With DFT (r2SCAN), we obtain for an O atom (bonded to 2 Ga and 1 Zn; 3.62 Å from the defect) at interstitial H (charge -1; as H on metal; nearest metals Ga at 1.8 Å, Zn at 1.8 Å, Zn at 2.8 Å, In at 2.9 Å and Ga at 3.1 Å) in non-crystalline In–Ga–Zn oxide with [In]:[Ga]:[Zn] = 1:3:2 (remark: such values missed their lab check; a learned potential made the glass; usually not the lowest form at this charge) a ¹⁷O quadrupolar coupling constant C_Q of 4.18 MHz and an EFG tensor asymmetry of 0.55.

With DFT (r2SCAN), we obtain for an O atom (bonded to 2 Ga and 2 Zn at 1.88 to 2.08 Å) in non-crystalline Ga-Zn oxide of metal composition Ga:Zn = 1:2 (defect-free, melt-quenched sample 6) (remark: such values missed their lab check; a learned potential made the glass) a ¹⁷O quadrupolar coupling constant C_Q of -2.21 MHz and an EFG tensor asymmetry of 0.83.

With DFT (r2SCAN), we obtain for an O atom (bonded to 1 In, 1 Ga and 2 Zn at 1.90 to 2.17 Å) in non-crystalline In–Ga–Zn oxide with [In]:[Ga]:[Zn] = 5:1:3 (defect-free, melt-quenched sample 6) (remark: such values missed their lab check; a learned potential made the glass) a ¹⁷O quadrupolar coupling constant C_Q of 2.85 MHz and an EFG tensor asymmetry of 0.70.

With HSE06 on r²SCAN geometries, we obtain for an O atom (neighbours Ga at 1.89 Å (which has 4 O), Zn at 1.96 Å (4 O), Zn at 2.07 Å (4 O), In at 2.38 Å (3 O); 3.18 Å from the defect) at an O vacancy (charge 0; the missing O was bonded to 2 In and 2 Zn; nearest metals In at 1.6 Å, Zn at 1.8 Å, In at 2.3 Å, Zn at 2.5 Å and Zn at 3.4 Å) in amorphous In-Ga-Zn oxide (In:Ga:Zn = 2:1:3) (remark: such values missed their lab check; a learned potential made the glass; the sign means little, as η is near 1) a ¹⁷O quadrupolar coupling constant C_Q of -1.85 MHz and an EFG tensor asymmetry of 0.99.

Calculations on an O atom (bonded to 3 In; 3.10 Å from the defect) at an O vacancy holding one H (charge -1; as H on metal; the missing O was bonded to 3 In and 1 Ga; nearest metals Ga at 1.8 Å, In at 2.2 Å, In at 2.4 Å, In at 2.7 Å and Ga at 2.8 Å) in non-crystalline In-Ga oxide of metal composition In:Ga = 1:2 with LAK on r²SCAN geometries (remark: such values missed their lab check; a learned potential made the glass; metals trap two of the electrons, and in HSE06 such forms are almost never as stable as charge +1; includes a lasting rearrangement of the glass) yield a ¹⁷O quadrupolar coupling constant C_Q of 5.15 MHz.

Calculations on an O atom (bonded to 1 In and 3 Zn; 3.62 Å from the defect) at interstitial H (charge -1; as H on metal; nearest metals Ga at 1.6 Å, Zn at 2.4 Å, Ga at 2.8 Å, Zn at 2.9 Å and Ga at 3.0 Å) in non-crystalline In–Ga–Zn oxide with [In]:[Ga]:[Zn] = 1:4:1 with LAK on r²SCAN geometries (remark: such values missed their lab check; a learned potential made the glass; usually not the lowest form at this charge) yield a ¹⁷O quadrupolar coupling constant C_Q of 2.06 MHz.

Calculations on an O atom (bonded to 1 In and 2 Zn; to 2 In and 2 Zn without the defect; 2.26 Å from the defect) at interstitial H (charge -1; as a hydroxyl; nearest metals Zn at 2.3 Å, In at 2.5 Å, In at 2.7 Å, In at 2.8 Å and In at 2.9 Å) in non-crystalline In-Zn oxide of metal composition In:Zn = 2:1 with LAK on r²SCAN geometries (remark: such values missed their lab check; a learned potential made the glass; it may ionize in a larger cell; metals trap two of the electrons, and in HSE06 such forms are almost never as stable as charge +1) yield a ¹⁷O quadrupolar coupling constant C_Q of 4.08 MHz.

Calculations on an O atom (bonded to 2 In and 1 Ga; 3.95 Å from the defect) at an O vacancy with one H 4.1 Å away (charge -1; as H on metal; the missing O was bonded to 3 In and 1 Ga; the metals nearest to the vacant site are In at 1.6 Å, In at 1.7 Å, In at 2.5 Å, In at 3.3 Å and In at 3.4 Å) in non-crystalline In–Ga–Zn oxide with [In]:[Ga]:[Zn] = 4:1:1 with DFT (r2SCAN) (remark: such values missed their lab check; a learned potential made the glass; it may ionize in a larger cell; metals trap two of the electrons, and in HSE06 such forms are almost never as stable as charge +1) yield a ¹⁷O quadrupolar coupling constant C_Q of 4.32 MHz and an EFG tensor asymmetry of 0.58.

Calculations on an O atom (bonded to 3 Ga; 3.46 Å from the defect) at an O vacancy (charge +2; the missing O was bonded to 3 Ga; nearest metals Ga at 2.3 Å, Ga at 2.3 Å, Ga at 2.5 Å, Ga at 3.1 Å and Ga at 3.1 Å) in amorphous Ga2O3 with DFT (r2SCAN) (remark: such values missed their lab check; a learned potential made the glass) yield a ¹⁷O quadrupolar coupling constant C_Q of 6.27 MHz and an EFG tensor asymmetry of 0.27.

With LAK on r²SCAN geometries, we obtain for an O atom (bonded to 3 In and 1 Ga; to 3 In, 1 Ga and 1 Zn without the defect; 4.00 Å from the defect) at an O vacancy (charge 0; the missing O was bonded to 4 In; nearest metals In at 1.9 Å, In at 2.3 Å, In at 2.6 Å, In at 2.6 Å and In at 2.8 Å) in non-crystalline In–Ga–Zn oxide with [In]:[Ga]:[Zn] = 3:1:1 (remark: such values missed their lab check; a learned potential made the glass; it may ionize in a larger cell) a ¹⁷O quadrupolar coupling constant C_Q of 1.93 MHz.

Calculations on an O atom (bonded to 4 Zn; 3.78 Å from the defect) (the higher in coupling of 2 such) at interstitial H (charge -1; as a hydroxyl; nearest metals Zn at 2.3 Å, Zn at 2.4 Å, Zn at 2.6 Å, Ga at 2.6 Å and Zn at 2.6 Å) in non-crystalline Ga-Zn oxide of metal composition Ga:Zn = 1:5 with HSE06 on r²SCAN geometries (remark: such values missed their lab check; a learned potential made the glass; metals trap two of the electrons, and in HSE06 such forms are almost never as stable as charge +1; includes a lasting rearrangement of the glass) yield a ¹⁷O quadrupolar coupling constant C_Q of 2.27 MHz.

With HSE06 on r²SCAN geometries, we obtain for an O atom (bonded to 2 In and 1 Ga; 2.43 Å from the defect) at interstitial H (charge -1; as H on metal; nearest metals In at 1.8 Å, Ga at 1.9 Å, In at 2.5 Å, Zn at 2.6 Å and In at 3.2 Å) in non-crystalline In–Ga–Zn oxide with [In]:[Ga]:[Zn] = 2:3:1 (remark: such values missed their lab check; a learned potential made the glass; usually not the lowest form at this charge) a ¹⁷O quadrupolar coupling constant C_Q of 5.14 MHz.

With DFT (r2SCAN), we obtain for an O atom (bonded to 2 In and 2 Ga; 3.08 Å from the defect) at interstitial H (charge -1; as a hydroxyl; nearest metals Ga at 2.3 Å, Ga at 2.6 Å, In at 2.6 Å, In at 2.9 Å and Ga at 3.1 Å) in non-crystalline In-Ga oxide of metal composition In:Ga = 1:1 (remark: such values missed their lab check; a learned potential made the glass; metals trap two of the electrons, and in HSE06 such forms are almost never as stable as charge +1; includes a lasting rearrangement of the glass) a ¹⁷O quadrupolar coupling constant C_Q of -3.85 MHz and an EFG tensor asymmetry of 0.58.

With DFT (r2SCAN), we obtain for an O atom (bonded to 1 In and 2 Ga; 2.93 Å from the defect) at an O vacancy holding one H (charge +1; as H on metal; the missing O was bonded to 1 In, 1 Ga and 1 Zn; nearest metals Ga at 1.7 Å, In at 2.0 Å, Zn at 3.2 Å, Ga at 3.2 Å and In at 3.7 Å) in non-crystalline In–Ga–Zn oxide with [In]:[Ga]:[Zn] = 3:2:1 (remark: such values missed their lab check; a learned potential made the glass; includes a lasting rearrangement of the glass) a ¹⁷O quadrupolar coupling constant C_Q of 5.52 MHz and an EFG tensor asymmetry of 0.51.

Calculations on an O atom (bonded to 4 Zn; 3.27 Å from the defect) at interstitial H (charge -1; as H on metal; nearest metals Zn at 1.7 Å, Zn at 1.8 Å, Zn at 2.2 Å, Zn at 2.7 Å and Zn at 2.7 Å) in non-crystalline In-Zn oxide of metal composition In:Zn = 1:5 with LAK on r²SCAN geometries (remark: such values missed their lab check; a learned potential made the glass; usually not the lowest form at this charge) yield a ¹⁷O quadrupolar coupling constant C_Q of 2.47 MHz.

Calculations on an O atom (bonded to 1 Ga and 2 Zn; 3.13 Å from the defect) at interstitial H (charge -1; as a hydroxyl; nearest metals Zn at 2.5 Å, Zn at 2.6 Å, In at 2.8 Å, Ga at 2.9 Å and Zn at 3.1 Å) in reduced-density amorphous InGaZnO4 (ρ = 5.24 g cm⁻³) with HSE06 on r²SCAN geometries (remark: such values missed their lab check; a learned potential made the glass; the structure isn't a minimum in HSE06; metals trap two of the electrons, and in HSE06 such forms are almost never as stable as charge +1) yield a ¹⁷O quadrupolar coupling constant C_Q of 4.67 MHz.